{"compound": "AlN (aluminum nitride)", "space_group": "P6_3mc, hexagonal", "system": "wurtzite structure, in tension along [10-10], other stresses relaxed", "method": "r2SCAN", "distance between the Al-N neighbours that the load stretches most (at 12.5% tensile strain) [Å]": 2.013, "distance between the Al-N neighbours that the load stretches most (at 15% tensile strain) [Å]": 2.048, "distance between the Al-N neighbours that the load stretches most (at 15.6% tensile strain) [Å]": 2.046}